First-principles data

## Zr6ZnTl (Pm-3)
r2SCAN meta-GGA results
volume: 21.6 Å³/atom

## rhombohedral Ba<sub>3</sub>As<sub>2</sub>O<sub>8</sub>(01-12) covered by cubic Ir(110)
r2SCAN+rVV10 results
remark: this method failed a lab check: work of separation
work of separation W<sub>sep</sub>: 1.04 J/m^2

## rhombohedral TlBiS<sub>2</sub>(01-12) on rhombohedral Sb<sub>2</sub>Te<sub>3</sub>(0001), coincidence cell 2
r2SCAN+rVV10 with HSE06 band edges results
valence-band edge of the film above that of the substrate: -0.109 eV
conduction-band edge of the film above that of the substrate: 0.0762 eV

## cubic Rb<sub>2</sub>Se(110) covered by cubic Fe(110)
r2SCAN+rVV10 results
minimum atom–atom distance between film and substrate: 2.51 Å
interface dipole: 3.40 eV

## rhombohedral RbSmO<sub>2</sub>(0001) covered by cubic SrMg(111)
r2SCAN+rVV10 results
minimum atom–atom distance between film and substrate: 3.76 Å
interface dipole: 1.34 eV

## cubic CdS(110) on rhombohedral SmSI(0001)
r2SCAN+rVV10 with HSE06 band edges results
remark: 4f levels left out
valence-band edge of the film above that of the substrate: 0.376 eV
conduction-band edge of the film above that of the substrate: -0.690 eV

## Er2AlSi3 (Pnma)
r2SCAN meta-GGA results
weight gain in the first step of magnesium uptake: 3.3 %

## Fm-3m PbS(100) on R-3m LaCuO2(01-12)
r2SCAN+rVV10 results
work of separation W<sub>sep</sub>: 0.586 J/m^2
minimum atom–atom distance between film and substrate: 2.43 Å
interface dipole: 0.312 eV

## MgZn4Se5 (P3m1)
HSE06 with spin-orbit coupling where it matters, at 300 K results
HSE06 electron DOS mass: 0.15 mₑ

## monoclinic LuNbO<sub>4</sub>(110) covered by delafossite PtCoO<sub>2</sub>(11-20)
r2SCAN+rVV10 results
minimum atom–atom distance between film and substrate: 1.89 Å
interface dipole: 1.06 eV

## ML PdS<sub>2</sub>/TiN(100)
r2SCAN+rVV10 results
unrelaxed W<sub>sep</sub>: 1.12 J/m^2
sheet-to-surface distance: 2.66 Å
contact work function: 2.87 eV
vacuum level with the sheet relative to that without it: 1.52 eV

## D022 NbGa<sub>3</sub>(101)/tetragonal CuAlS<sub>2</sub>(101) contact
r2SCAN+rVV10 with HSE06 band edges results
remark: this method failed a lab check: a barrier's change between two metals on one substrate
E<sub>c</sub> − E<sub>F</sub> at the interface: 1.81 eV
E<sub>F</sub> − E<sub>v</sub> at the interface: 1.33 eV

## CoAl(110) on top of YF<sub>3</sub>(111)
r2SCAN+rVV10 results
remark: this method failed a lab check: a work of adhesion's change between two substrates
work of separation W<sub>sep</sub>: 0.680 J/m^2
min(W<sub>sep</sub>, 2γ_metal): 0.684 J/m^2
Young–Dupré contact angle: 138 degrees

## cubic Si(111) covered by cubic CdTe(110), coincidence cell 4
r2SCAN+rVV10 results
minimum atom–atom distance between film and substrate: 2.52 Å

## bcc Ta(110)/rhombohedral CuFeO<sub>2</sub>(11-20) contact
r2SCAN+rVV10 with HSE06 band edges results
remark: this method failed a lab check: a barrier's change between two metals on one substrate
E<sub>c</sub> − E<sub>F</sub> at the interface: 0.690 eV
E<sub>F</sub> − E<sub>v</sub> at the interface: 1.03 eV

## 2D heterostructure LaOI/ZrSeS
r2SCAN+rVV10 results
interlayer binding energy: 11.3 meV/Å^2
separation between the two sheets: 3.56 Å
interface dipole: -0.0914 eV

## orthorhombic RuP<sub>2</sub>(010) covered by trigonal ZrSe<sub>2</sub>(0001)
r2SCAN+rVV10 results
work of separation W<sub>sep</sub>: 0.458 J/m^2
minimum atom–atom distance between film and substrate: 2.33 Å
interface dipole: 0.147 eV

## TiZr gate electrode on amorphous HfO<sub>2</sub>
r2SCAN meta-GGA results
remark: a learned potential made the glass
work function of the metal surface exposed by separating the interface: 3.51 eV
rigid work of separation: 3.93 J/m^2

## GaAs/GaP on GaAs0.125P0.875(110)
HSE06 + SOC results
conduction-band edge of the second layer above that of the first layer: 0.222 eV
valence-band edge of the first layer above that of the second layer: 0.748 eV
computed band gap E<sub>g</sub> of the first layer: 1.23 eV
computed band gap E<sub>g</sub> of the second layer: 2.20 eV

## cubic RbI(100) on hexagonal MoTe<sub>2</sub>(0001), coincidence cell 2
r2SCAN+rVV10 with HSE06 band edges results
valence-band edge of the film above that of the substrate: -0.936 eV
conduction-band edge of the film above that of the substrate: 2.46 eV

## two-layer PbSb<sub>2</sub>S<sub>4</sub>
r2SCAN+rVV10 results
remark: this method failed a lab check: work of separation
ideal work of separation: 0.286 J/m^2

## monoclinic MoO2 (10-1) on a rhombohedral LiCoO2 (0001) substrate
r2SCAN+rVV10 results
remark: this method failed a lab check: work of separation
work of separation W<sub>sep</sub>: 1.11 J/m^2

## Ti<sub>4</sub>Ta<sub>2</sub>C<sub>5</sub> (C2/m)
r2SCAN meta-GGA results
volume: 11.4 Å³/atom

## hexagonal WC(10-11) covered by orthorhombic Ru<sub>4</sub>Si<sub>3</sub>(001), coincidence cell 4
r2SCAN+rVV10 results
work of separation W<sub>sep</sub>: 4.49 J/m^2
minimum atom–atom distance between film and substrate: 1.96 Å
contact potential across the interface: 0.359 eV

## CsSO<sub>3</sub>F (P2<sub>1</sub>/c)
an optimally tuned hybrid with spin-orbit coupling results
computed E<sub>g</sub>: 10.50 eV

## P63/m Nb3Te4(10-10) on P3121 Te(10-10)
r2SCAN+rVV10 with HSE06 band edges results
remark: this method failed a lab check: a barrier's change between two metals on one substrate
E<sub>c</sub> − E<sub>F</sub> at the interface: 0.144 eV
E<sub>F</sub> − E<sub>v</sub> at the interface: 0.268 eV

## Fm-3m TiN(100) on P-4m2 CdZnTe2(112) [zincblende (110)]
r2SCAN+rVV10 results
minimum atom–atom distance between film and substrate: 2.90 Å
interface dipole: -1.72 eV

## β-(Al<sub>x</sub>Ga<sub>1−x</sub>)<sub>2</sub>O<sub>3</sub> (x = 0.375)–β-Al<sub>0.5</sub>In<sub>0.25</sub>Ga<sub>1.25</sub>O<sub>3</sub> heterointerface on a (−201) β-Al<sub>0.75</sub>Ga<sub>1.25</sub>O<sub>3</sub> substrate
a dielectric-dependent hybrid + SOC results
conduction-band edge of the second layer above that of the first layer: -0.396 eV
computed band gap E<sub>g</sub> of the first layer: 5.95 eV
computed band gap E<sub>g</sub> of the second layer: 5.25 eV

## monoclinic CuAl (11-2) deposited on rhombohedral RbLaS2 (10-14)
r2SCAN+rVV10 with HSE06 band edges results
remark: this method failed a lab check: a barrier's change between two metals on one substrate
E<sub>c</sub> − E<sub>F</sub> at the interface: 0.877 eV
E<sub>F</sub> − E<sub>v</sub> at the interface: 2.55 eV

## pyrochlore Ca<sub>2</sub>Nb<sub>2</sub>O<sub>7</sub>(110) covered by cubic YMg(110)
r2SCAN+rVV10 results
minimum atom–atom distance between film and substrate: 2.06 Å
interface dipole: 0.0452 eV

## IrW on amorphous ZrO2
r2SCAN with HSE06 band edges results
remark: a learned potential made the glass; doubtful
E<sub>F</sub> − E<sub>v</sub> at the interface: 3.57 eV

## P63/mmc Re(0001) on P63mc AlN(11-20)
r2SCAN+rVV10 with HSE06 band edges results
remark: this method failed a lab check: a barrier's change between two metals on one substrate
E<sub>c</sub> − E<sub>F</sub> at the interface: 3.00 eV
E<sub>F</sub> − E<sub>v</sub> at the interface: 2.65 eV